DFT results

Ca6Sn2NF (Fm-3m) by DFT-PBEsol -> atomic volume 22.8 Å³/atom
bct indium, substitutional Ga, 1 in 32 by DFT-HSE06 -> energy of substitution 0.17 eV
Hf₂ScPt₂Ag₃ (Amm2) by DFT-PBEsol -> enthalpy of formation -0.60 eV/atom
V₆Pd₃NiAg₂ (C2/m) by MACE-MPA-0 (machine-learned potential) -> atomic volume 14.3 Å³/atom
(100)-oriented TaRu₂Ge surface (I4/mmm), 6.2 Å film by r2SCAN+SOC -> surface energy per unit area 2.43 J/m2
scandium dioxide (C2/m), As dopant on an O site (next to 4 Sc), 1 in 16 by r2SCAN+D3(BJ)-ATM -> energy of substitution 5.75 eV
(111)-oriented L12 TiIr₃ surface (Pm3̄m), 8.9 Å film by optB88-vdW -> electronic density of states near the Fermi level (within about 0.2 eV) 1.185 states/eV per atom
(100)-oriented V₂Pd₅ surface (C2/c), 12.1 Å film by DFT-r2SCAN -> magnetic moment per atom 0.56 Bohr magnetons per atom
Ti₂VSi₂Ge (Cmmm) by PET-MAD-S 1.6 (machine-learned potential) (remark: without LO-TO splitting) -> highest-frequency Γ mode without LO–TO splitting 371 cm⁻¹
Zr3MnAl3Si2 (P-62m), (10-10) surface, 11.4 Å film by r2SCAN+rVV10 -> WF 3.72 eV
(100)-oriented GaAl₄As₄Sb surface (I4̄m2), 6.1 Å film by r2SCAN+rVV10 -> E_vac − E_CBM 4.97 eV
AcIrCoO₆ (P312), neutral interstitial Ac, 27-atom cell by DFT-PBEsol -> total magnetization of the cell 0.002 μ_B, maximum site-projected spin moment 0.002 μ_B
FrCrSe2 (R-3m) by DFT-r2SCAN -> electron effective mass m* 0.37 m_0
Pb4SnS5 (I4/m), (100) surface, 13.9 Å film by r2SCAN+rVV10 -> surface energy per unit area 0.47 J/m2
MgGa₆Al (P4/mmm), neutral Al-site vacancy, 32-atom cell, from the pure elements by r2SCAN+SOC -> defect formation enthalpy ΔHf -0.25 eV
Ti2MoC2Si (P3m1), neutral Si vacancy (12-fold site), 48-atom cell, from the pure elements by DFT-PBEsol -> defect formation enthalpy ΔHf 2.35 eV
Na₂HfI₆ (R3̄), two-dimensional structure, 1 layer by DFT (LDA) -> calculated Eg (direct) 2.372 eV
V₃Mo₄ (R3̄), neutral vanadium-site vacancy, 28-atom cell by r2SCAN+SOC -> electronic density of states near the Fermi level (within about 0.4 eV) 0.789 states/eV per atom
La₂Pt₃InGa₄ (C222) by rev-vdW-DF2 -> electronic density of states near the Fermi level (within about 0.4 eV) 0.554 states/eV per atom
Hf₃Ir₂Au₃ (P6̄2m), neutral Ir-site vacancy, 24-atom cell by HSEsol -> electronic density of states near the Fermi level (within about 0.4 eV) 0.421 states/eV per atom
(001)-oriented NiTi surface (Pnma), 10.1 Å film by MEAM (force field) -> surface energy per unit area 2.70 J/m2
Ca₃Mg₄ (P6₃/m) by MEAM (force field) -> softest optical mode frequency at q = 0 (negative if unstable) 49.01 cm⁻¹
MgCu2SiSe4 (Pmn21), Hg substituting for Cu, 1 in 8 by DFT-HSE06 (remark: doubtful) -> calculated max. energy gap near EF 1.239 eV
Ru₂Nb₂C₃ (P1̄) by DFT-PBEsol -> atomic volume 11.7 Å³/atom